Calculated properties

| compound | space group | functional | remark | result |
|---|---|---|---|---|
| RbScS2 | P63/mmc | DD-PBE0 | - | calculated lowest direct bandgap 4.047 eV |
| KSnAs | P63mc | WC | - | directional harmonic mean hole mass ⟨1/m_h*⟩⁻¹ 0.312 m₀ |
| CsRbAg₂SSe | Amm2 | HSE06 | - | ΔE_f -0.77 eV/atom |
| Na₄Co₃IrTe₈ | R3̄m | SevenNet-l3i5 (machine-learned potential) | without LO-TO splitting | ω_max(Γ) 216 cm⁻¹ |